Calculated properties

PBEsol predicts that substitutional silicon on the phosphorus site in GaBPSb (space group P3m1, No. 156) (1 out of 9) (remark: doubtful) has a substitution energy of 1.1 eV.
WC predicts that substitutional iodine on the bromine site in a sheet of NbS2Br2 (1 out of 12) (remark: doubtful: it includes the strain energy of another functional's geometry) has a substitution energy of 0.5 eV.
r2SCAN gives Sc substituting for Y (next to 7 Pd) in Y4Pd3Cu (space group Pmm2) (1 in 16) a substitution energy of 0.2 eV.
PET-MAD-S 1.6 (machine-learned potential) gives substitutional hafnium on the titanium site (next to 4 Co, 4 Mo and 6 Ti) in Ti4MoCo3 (space group P4/mmm, No. 123) (1 out of 16) a substitution energy of 0.4 eV.